First-principles data

## monoclinic Al$_6$Cu$_2$NiMn$_3$ (P2/m), at a pressure of 3 GPa
PBEsol results
net moment: 0.5 μB per atom

## BiCr2SbO6 (R3)
r2SCAN results
net moment: 0.6 μB per atom